First-principles data

Compound  Symmetry  Case  Functional  Result
ordered Al₀.₅Ga₀.₅Sb₀.₇₅As₀.₂₅  P3m1  -  CAM-B3LYP  calculated Eg (direct) 3.092 eV; median of the optical transition energies 6.678 eV
TlGeS₃  P-31m  -  HSE06+D3(BJ)  calculated Eg (direct) 1.784 eV
Li2V2Se3S  P3m1  on the lattice of Li2Nb2Se3S  CAM-B3LYP  calculated Eg (direct) 2.625 eV
ScPO₄  Cmcm  -  MS1  calculated Eg (direct) 4.274 eV